Calculated properties

| formula | space group | case | functional | remark | result |
|---|---|---|---|---|---|
| monoclinic HfO2 | P21/c | Mg on Hf's site next to Ti on Hf's site, net spin 0 μB at charge 0 and 1 μB at charge -1, in a metastable form at charge -1 | DD-r2SCAN | one charge is never the lowest (negative U) | charge-state transition level (0/-) referenced to the VBM 4.03 eV; charge-state transition level (0/-) under the CBM 2.55 eV |
| zircon-type hafnium silicate | - | N_O–Y_Hf complex, most stable geometry for each charge state | r2SCAN | the pair may not be bound; not checked against measurements | charge-state transition level (0/-) referenced to the VBM 1.24 eV; pressure coefficient of the (0/-1) charge transition level with respect to the valence band edge 2 meV/GPa; rate of change with pressure of EC − ET for the (0/-1) level 22 meV/GPa |
| ceria (CeO2) | Fm-3m | Sc on Ce's site, net spin 1 μB at charge 0 and 0 μB at charge -1 | HSE06 | the host itself traps this carrier about as well | charge-state transition level (0/-) referenced to the VBM 0.80 eV; charge-state transition level (0/-) under the CBM 2.83 eV |
| Si2CN4 | Aea2 | Er on C's site | DD-RSH-CAM | the carriers may be the host's own; this method missed its lab check; 4f levels left out | charge-state transition level (0/-) referenced to the VBM 3.74 eV; charge-state transition level (0/-) under the CBM 3.71 eV |
| cubic Sc2O3 | Ia-3 | interstitial Au | HSE06 | a lower state may be missing; spin-orbit coupling matters here, and is left out; less sure for a partly filled d or f shell; an unsure finite-size correction; a charge may not be stable; the carriers may be the host's own; the host's gap may be too narrow; this method missed its lab check | charge-state transition level (5+/4+) referenced to the VBM 0.46 eV; charge-state transition level (5+/4+) under the CBM 5.26 eV |
| Ti on Mo's site in free-standing monolayer MoS2 (2H) under 4% biaxial tension | - | - | r2SCAN+rVV10+SOC | such values missed their lab check | charge-state transition level (0/-) referenced to the VBM 0.51 eV; charge-state transition level (0/-) under the CBM 0.36 eV; (0/-1) charge transition level relative to the vacuum level -5.38 eV; charge-state transition level (-/2-) referenced to the VBM 1.41 eV; charge-state transition level (-/2-) under the CBM -0.53 eV; (-1/-2) charge transition level relative to the vacuum level -4.49 eV |
| MgZnSe2 | P-4m2 | Pd_Zn, atomically ordered alloy | r2SCAN+rVV10 with HSE06 band edges | less sure for a partly filled d or f shell; a charge may not be stable; the host's gap may be too narrow | charge-state transition level (-/2-) referenced to the VBM 2.75 eV; charge-state transition level (-/2-) under the CBM 0.19 eV |
| 2H-tungsten disulfide | - | H_i, total magnetization (μB): 1 for q = 0, 0 for q = -1 | HISS | this method missed its lab check | charge-state transition level (0/-) referenced to the VBM 1.30 eV; charge-state transition level (0/-) under the CBM 0.35 eV |
| an extra Co atom in amorphous MgSiO3 | - | mean over cells' lowest sites | r2SCAN | not checked against measurements; a learned potential made the glass | charge-state transition level (2+/+) referenced to the VBM 1.98 eV; charge-state transition level (+/-) referenced to the VBM 3.49 eV |
| oxygen interstitial defect in amorphous In-Ga-Zn oxide of metal composition In:Ga:Zn = 1:1:2 | - | site hosting a peroxide anion at net defect charge 0, cation–O distances 1.93 Å (Ga) and 2.04 Å (Zn) for one atom, 1.89 Å (Ga) and 1.97 Å (Zn) for the other | r2SCAN | a learned potential made the glass; not checked against measurements, and a related check on crystals missed; one site in one model; includes a lasting rearrangement of the glass | charge-state transition level (0/2-) referenced to the VBM 0.16 eV |
| magnesium oxide (MgO) | - | Ag_Mg, total magnetization (μB): 1 for q = +2, 2 for q = +1 | DD-r2SCAN | - | charge-state transition level (2+/+) referenced to the VBM 1.03 eV; charge-state transition level (2+/+) under the CBM 7.60 eV |
| La atom dissolved interstitially in amorphous MgAl2O4 | - | mean over the most stable site of each cell | PBEsol on r2SCAN geometries | not checked against measurements; a learned potential made the glass; charge or spin leaves the guest in some cells; a charge between them is left out, as it didn't stay on the guest | charge-state transition level (3+/+) referenced to the VBM 2.86 eV |
| Mg3CdTe4 | P-43m | Bi_Mg, atomically ordered alloy | HSE06 | spin-orbit coupling matters here, and is left out; the host's gap may be too narrow | charge-state transition level (+/0) referenced to the VBM 1.88 eV; charge-state transition level (+/0) under the CBM 0.87 eV; charge-state transition level (0/-) referenced to the VBM 2.30 eV; charge-state transition level (0/-) under the CBM 0.45 eV |
| gallium arsenide (GaAs) | - | O_As–Sn_Ga complex, most stable geometry for each charge state | r2SCAN | the pair may not be bound; one charge would lose its carrier to a band | charge-state transition level (2+/0) referenced to the VBM -0.01 eV; pressure coefficient of the (+2/0) charge transition level with respect to the valence band edge -35 meV/GPa; rate of change with pressure of EC − ET for the (+2/0) level 146 meV/GPa |
| silicon (Si) | - | Bi_Si–Si_i complex, most stable geometry for each charge state | HSE06 | - | charge-state transition level (+/0) referenced to the VBM 0.61 eV; pressure coefficient of the (+1/0) charge transition level with respect to the valence band edge 3 meV/GPa; rate of change with pressure of EC − ET for the (+1/0) level -21 meV/GPa |
| wurtzite ZnO | P63mc | Li on Zn's site next to Li on Zn's site, in its lowest form at each charge | HSEsol | not checked against measurements | charge-state transition level (0/-) referenced to the VBM 0.70 eV; pressure coefficient of the (0/-1) charge transition level with respect to the valence band edge -36 meV/GPa; rate of change with pressure of EC − ET for the (0/-1) level 50 meV/GPa |
| an extra Fe atom in organosilicate glass (SiCOH) with CH2 as a quarter of its bridges | - | mean over cells' lowest sites | r2SCAN | not checked against measurements; the glass is a bond-switching model | charge-state transition level (2+/+) referenced to the VBM 1.35 eV; charge-state transition level (+/0) referenced to the VBM 2.54 eV; charge-state transition level (0/-) referenced to the VBM 4.23 eV |
| alpha-quartz SiO2 | P3221 | Mg on Si's site next to P on Si's site, net spin 1 μB at charge 0 and 0 μB at charge -1 | DD-r2SCAN | - | charge-state transition level (0/-) referenced to the VBM 4.05 eV; charge-state transition level (0/-) under the CBM 6.53 eV |
| rhombohedral perovskite lanthanum aluminate | - | W_i | HSE06 | a lower state may be missing; spin-orbit coupling matters here, and is left out; less sure for a partly filled d or f shell; r2SCAN misplaces the host's 4f levels; the host's gap may be too narrow; the guest may have taken a host atom's site; this method missed its lab check | charge-state transition level (5+/4+) referenced to the VBM 2.77 eV; charge-state transition level (5+/4+) under the CBM 2.71 eV; charge-state transition level (4+/2+) referenced to the VBM 2.91 eV; charge-state transition level (4+/2+) under the CBM 2.57 eV |
| zinc selenide (ZnSe) | - | Ar_i | r2SCAN with HSE06 band edges | the carriers may be the host's own; a lower state may be missing; the host's gap may be too narrow | charge-state transition level (2+/0) referenced to the VBM 0.61 eV; charge-state transition level (2+/0) under the CBM 1.81 eV |
| wurtzite GaN | P63mc | Be on Ga's site next to a vacancy of Ga, net spin 3 μB at charge -1 and 2 μB at charge -2, in a metastable form at charge -2 | DD-r2SCAN | the spin is unsure | charge-state transition level (-/2-) referenced to the VBM 2.03 eV; charge-state transition level (-/2-) under the CBM 1.66 eV |
| zincblende SiGe | F-43m | P_Ge–v_Si complex, ordered alloy, total magnetic moment 0 μB for q = +1 and 1 μB for q = 0 | HISS | this method missed its lab check | charge-state transition level (+/0) referenced to the VBM 0.24 eV; charge-state transition level (+/0) under the CBM 1.11 eV |
| Ag atom dissolved interstitially in amorphous Zr2Al2O7 | - | mean over the most stable site of each cell | PBEsol on r2SCAN geometries | not checked against measurements; a learned potential made the glass | charge-state transition level (2+/+) referenced to the VBM 0.43 eV |
| HfZrO4 | P-1 | Pd on Zr's site, an ordered alloy | G0W0@r2SCAN + r2SCAN relaxation energies | less sure for a partly filled d or f shell; the host's gap may be too narrow; not converged with the cell's size; not checked against measurements | charge-state transition level (2-/3-) referenced to the VBM 4.39 eV |